Task: estimate the ωB97M-V/SMD//B3LYP-D4 with no outer waters result for [TeOF4(OH)]⁻ in aqueous solution (octahedral coordination, spin singlet).
Answer: min. Te-F Wiberg bond order (WBO) 0.47, WBI_max(Te–F) 0.48, Wiberg bond order between Te and the oxo ligand 1.03 and Wiberg index W_Te–OH 0.64

Task: estimate the ωB97M-V/SMD//B3LYP-D4 with no outer waters result for [TeF4(H2O)](aq) (distorted square-based pyramidal, singlet spin state).
Answer: min. Te-F Wiberg bond order (WBO) 0.49, WBI_max(Te–F) 0.59 and Wiberg bond index between tellurium and the aqua ligand 0.25